Simulation summary

WC predicts that LiInNb2N4 in F222 has a N(E) within ~0.4 eV of EF of 0.307 states/eV per atom. DFT (PBE) gives WMoCuAl5 in P4/mmm a N(E) within ~0.4 eV of EF of 0.157 states/eV per atom. DFT (PBE) gives a neutral missing N atom (V(N)) in ScTiN2 in R-3m (28-atom cell) a N(E) within ~0.4 eV of EF of 0.306 states/eV per atom. DFT-LDA gives a Cl-on-O substitution (Cl(O)) in rutile ruthenium(IV) oxide (1 in 16) a N(E) within ~0.4 eV of EF of 0.649 states/eV per atom. DFT (PBE) gives CaMgNi4 in F-43m a N(E) within ~0.4 eV of EF of 0.901 states/eV per atom. DFT (PBE) gives a neutral H interstitial defect (H(i)) in RhAl3 in Pm-3m (32-atom cell) a N(E) within ~0.4 eV of EF of 0.332 states/eV per atom. BLYP predicts that rhombohedral lanthanum orthoferrite has a N(E) within ~0.4 eV of EF of 0.572 states/eV per atom, a DOS spin polarization near EF of -60.62 % and a maximum local spin moment of 2.692 μ_B. In the lab, LaFeO3 (Pnma) shows an ordered moment of 4.6 μB (for Fe). DFT (PBEsol) predicts that a neutral missing Si atom (V(Si)) (site 1 of 2) in Nb2Si3C5 in Cm (30-atom cell) has a N(E) within ~0.4 eV of EF of 0.288 states/eV per atom. r2SCAN meta-GGA predicts that a Pb-on-Ta substitution (Pb(Ta)) (site 2 of 2) in Hf2Ta2NbC5 in Cm (1 in 6) has a N(E) within ~0.4 eV of EF of 0.252 states/eV per atom. DFT (PBE) predicts that Mo6C5 in C2/m has a N(E) within ~0.4 eV of EF of 0.604 states/eV per atom. rSCAN gives a neutral missing Na atom (V(Na)) in Na2Ti2Sb2O in I4/mmm (35-atom cell) a N(E) within ~0.4 eV of EF of 0.459 states/eV per atom. WC predicts that BaSrTiVO6 in Pmmm has a N(E) within ~0.4 eV of EF of 0.231 states/eV per atom and a DOS spin polarization near EF of 60.90 %. DFT-LDA predicts that V substituting for Ta (site 1 of 5) in Ta5NbC3 in Cm (5% V) has a N(E) within ~0.4 eV of EF of 0.350 states/eV per atom. DFT (PBEsol) gives an Al-on-Si substitution (Al(Si)) (next to 3 Pb and 1 Si) in PbSi3 in R3m (1 in 21) a N(E) within ~0.4 eV of EF of 0.182 states/eV per atom. r2SCAN meta-GGA gives ScGeSi in F222 a N(E) within ~0.4 eV of EF of 0.407 states/eV per atom. PBE+D3 predicts that a neutral missing Ga atom (V(Ga)) in GaAlAsBi in R3m (28-atom cell) has a N(E) within ~0.4 eV of EF of 0.263 states/eV per atom. DFT (PBE) predicts that Nb3Ga2 in P4/mbm has a N(E) within ~0.4 eV of EF of 0.424 states/eV per atom. DFT-LDA predicts that Ta3Nb in Fm-3m has a N(E) within ~0.4 eV of EF of 1.285 states/eV per atom. AM05 gives Ru3Ni in P-6m2 (under +1% of biaxial strain in the (0001) plane) a N(E) within ~0.4 eV of EF of 1.096 states/eV per atom. WC gives NbMnSi in P-62m a N(E) within ~0.4 eV of EF of 0.739 states/eV per atom, a DOS spin polarization near EF of 19.81 % and a maximum local spin moment of 0.665 μ_B. DFT-LDA gives TiMo in Cmmm a N(E) within ~0.4 eV of EF of 1.075 states/eV per atom. DFT (PBE) predicts that Co substituting for Cu in CuS2 in Pa-3 (1 in 8) has a N(E) within ~0.4 eV of EF of 0.485 states/eV per atom. r2SCAN+D4 predicts that a neutral O interstitial defect (O(i)) in tetraindium tritelluride in R-3m (28-atom cell) has a N(E) within ~0.4 eV of EF of 0.390 states/eV per atom. rev-vdW-DF2 predicts that a Sb-on-Te substitution (Sb(Te)) (next to 3 Mo) in TiMoTe4 in P-6m2 (25% Sb) has a N(E) within ~0.4 eV of EF of 0.812 states/eV per atom. DFT (PBE) gives SrCuP in P6_3/mmc a N(E) within ~0.4 eV of EF of 0.128 states/eV per atom. optB86b-vdW gives SnGe4Si in P3m1 a N(E) within ~0.4 eV of EF of 0.080 states/eV per atom. DFT (PBE) predicts that Hf3TiC4 in R-3m has a N(E) within ~0.4 eV of EF of 0.159 states/eV per atom. DFT-LDA predicts that an In-on-Sn substitution (In(Sn)) in tetragonal stannous oxide (1 in 16) has a N(E) within ~0.4 eV of EF of 0.095 states/eV per atom. AM05 gives a N-on-O substitution (N(O)) in copper(II) oxide in P4_2/mmc (12.5% N) a N(E) within ~0.4 eV of EF of 0.498 states/eV per atom. DFT (PBE) gives Nb substituting for Ti in TiTaC in Imma (1 in 8) (remark: doubtful: the average over energy may be far from the value at the Fermi level itself, and can even change the other way) a N(E) within ~0.4 eV of EF of 0.587 states/eV per atom. DFT (PBE) predicts that a neutral missing W atom (V(W)) in tungsten mononitride in P6_3/mmc (36-atom cell) has a N(E) within ~0.4 eV of EF of 0.414 states/eV per atom. DFT (PBE) predicts that Nb substituting for Sb in LaSbTe in Cmme (under +0.8% of biaxial strain in the (110) plane (on the ordered crystal's own axes), 1 in 8) (remark: doubtful) has a N(E) within ~0.4 eV of EF of 0.495 states/eV per atom.